With r²SCAN, we obtain for Pd2AgGa [P4/mmm] an atomic volume of 15.2 Å³/atom.